First-principles data

HSE06 run on Ge₂P₂S₆ (Pc, No. 7), Hᵢ center finished: (+1/−1) level relative to the valence band maximum = 1.52 eV, (+1/−1) level's depth below the conduction band minimum = 1.37 eV
HSE06 run on O₅Ta₂ (Cm, No. 8), S_O center, Wyckoff position 2a (0.59, 0, 0.37) (remark: further charges may be stable) finished: (+4/0) level relative to the valence band maximum = 2.22 eV, (+4/0) level's depth below the conduction band minimum = 2.41 eV
r²SCAN+rVV10 with HSE06 band edges run on As₁₄Ba₃ (P2₁/c, No. 14), V_As center, reduced coordinates (0.34, 0.72, 0.72), position 4e (remark: further charges may be stable) finished: (0/−1) level relative to the valence band maximum = 0.87 eV, (0/−1) level's depth below the conduction band minimum = 0.89 eV, (−1/−3) level relative to the valence band maximum = 1.55 eV, (−1/−3) level's depth below the conduction band minimum = 0.21 eV
r²SCAN with HSE06 band edges run on ordered AgGaSe₁.₅S₀.₅ (C2, No. 5), V_Se center, 4c lattice site at (0.24, 0.24, 0.27) in reduced coordinates finished: (+2/0) level relative to the valence band maximum = 0.54 eV, (+2/0) level's depth below the conduction band minimum = 1.10 eV, (0/−1) level relative to the valence band maximum = 1.30 eV, (0/−1) level's depth below the conduction band minimum = 0.34 eV
HSE06 run on wurtzite OZn (P6₃mc, No. 186), Sn_Zn-Hᵢ associate (remark: Sn_Zn–H_i(+3) is lower with its parts further apart) finished: (+3/+1) level relative to the valence band maximum = 1.46 eV, (+3/+1) level's depth below the conduction band minimum = 1.07 eV
r²SCAN with HSE06 band edges run on 4H-CSi, Mgᵢ center (remark: further charges may be stable) finished: (+2/+1) level relative to the valence band maximum = 2.95 eV, (+2/+1) level's depth below the conduction band minimum = 0.19 eV, (+1/0) level's depth below the conduction band minimum = 0.05 eV
HSE06 run on ordered Cd₀.₂Zn₀.₈O (I-4m2, No. 119), F_O center, Wyckoff position 4f (0, 0.5, 0.06) finished: (+1/0) level relative to the valence band maximum = 1.86 eV, (+1/0) level's depth below the conduction band minimum = 0.02 eV
HSE06 run on CaO₃Sr₂ (P-3m1, No. 164), V_Sr center finished: (−1/−2) level relative to the valence band maximum = 0.80 eV, (−1/−2) level's depth below the conduction band minimum = 4.07 eV
HSE06 run on Ba₂HfO₄ (I4/mmm, No. 139), Sm_Ba center (remark: further charges may be stable; 4f levels left out) finished: (+1/0) level relative to the valence band maximum = 4.85 eV, (+1/0) level's depth below the conduction band minimum = 0.00 eV
HSE06 run on AgAs₂Ga₃Se₂ (P-4m2, No. 115), Si_Ga center, Wyckoff position 1d (0, 0, 0.5) finished: (+1/0) level relative to the valence band maximum = 0.94 eV, (+1/0) level's depth below the conduction band minimum = 0.00 eV
r²SCAN with HSE06 band edges run on LaInS3 (Pnma), Cr on In's site finished: (+2/0) level relative to the valence band maximum = 0.60 eV, (+2/0) level's depth below the conduction band minimum = 1.19 eV
r²SCAN with HSE06 band edges run on Ca3VN3 (Cmcm), S on N's site, site 8g at 0.19 0.62 0.25 finished: (+1/0) level relative to the valence band maximum = 1.00 eV, (+1/0) level's depth below the conduction band minimum = 0.88 eV
r2SCAN run on o-HfO₂ (Pca2₁, No. 29), La_Hf-Ta_Hf associate (remark: some electrons of La_Hf–Ta_Hf(-4) may be the host's own; La_Hf–Ta_Hf(-4) may not be converged; some electrons of La_Hf–Ta_Hf(-5) may be the host's own; La_Hf–Ta_Hf(-5) may not be converged) finished: (−4/−5) level relative to the valence band maximum = 4.90 eV
r²SCAN with HSE06 band edges run on FO₃SeY (P2₁/m, No. 11), Hᵢ center finished: (+1/0) level relative to the valence band maximum = 2.71 eV, (+1/0) level's depth below the conduction band minimum = 2.78 eV, (0/−1) level relative to the valence band maximum = 3.13 eV, (0/−1) level's depth below the conduction band minimum = 2.37 eV
HSE06 run on LaYZn2As2O2 (P4mm), Al on Zn's site finished: (+1/0) level relative to the valence band maximum = 1.57 eV, (+1/0) level's depth below the conduction band minimum = 0.00 eV
HSE06 run on Ba₅Bi₂O₁₀ (Cc, No. 9), N_O center, Wyckoff position 4a (0.32, 0.07, 0.13) finished: (+1/0) level relative to the valence band maximum = 1.07 eV, (+1/0) level's depth below the conduction band minimum = 1.71 eV, (0/−1) level relative to the valence band maximum = 1.92 eV, (0/−1) level's depth below the conduction band minimum = 0.87 eV
HSE06 run on Ca₃OSi (Imma, No. 74), V_Ca center, 8g site at (0.25, 0.52, 0.25) finished: (0/−1) level relative to the valence band maximum = 0.00 eV, (0/−1) level's depth below the conduction band minimum = 0.59 eV, (−1/−2) level relative to the valence band maximum = 0.01 eV, (−1/−2) level's depth below the conduction band minimum = 0.58 eV
r²SCAN with HSE06 band edges run on ScVO4 (Cmcm), Cl on O's site, site 8f at 0 0.24 0.04 (remark: further charges may be stable) finished: (+1/0) level relative to the valence band maximum = 3.27 eV, (+1/0) level's depth below the conduction band minimum = 1.36 eV
r²SCAN with HSE06 band edges run on AgInMg₂S₄ (I-42m, No. 121), Ag_Mg center finished: (0/−1) level relative to the valence band maximum = 1.15 eV, (0/−1) level's depth below the conduction band minimum = 1.67 eV
PBE0 run on β-N₄Si₃, Al_Si center finished: (0/−1) level relative to the valence band maximum = 0.97 eV
r²SCAN with HSE06 band edges run on CaGeLi₂O₄ (I-42m, No. 121), Al_Ge center finished: (0/−1) level relative to the valence band maximum = 1.81 eV, (0/−1) level's depth below the conduction band minimum = 4.36 eV
r²SCAN+rVV10 with HSE06 band edges run on Ba4TiSb4 (P42/nmc), Sn on Sb's site finished: (+1/0) level relative to the valence band maximum = 0.17 eV, (+1/0) level's depth below the conduction band minimum = 0.91 eV, (0/−1) level relative to the valence band maximum = 0.65 eV, (0/−1) level's depth below the conduction band minimum = 0.44 eV
DD-RSH-CAM run on ordered Mg₀.₅Zn₀.₅S (Pmc2₁, No. 26), V_S center, Wyckoff position 2a (0, 0.17, 0.39) finished: (+2/0) level relative to the valence band maximum = 2.75 eV, (+2/0) level's depth below the conduction band minimum = 2.05 eV, (0/−1) level relative to the valence band maximum = 4.19 eV, (0/−1) level's depth below the conduction band minimum = 0.61 eV, (−1/−2) level relative to the valence band maximum = 4.59 eV, (−1/−2) level's depth below the conduction band minimum = 0.21 eV
DD-RSH-CAM run on Cd₃S₂Se (Fdd2, No. 43), Se_Cd center, 16b position, fractional coordinates 0.01, 0.08, 0.5 finished: (−1/−2) level relative to the valence band maximum = 2.36 eV, (−1/−2) level's depth below the conduction band minimum = 0.07 eV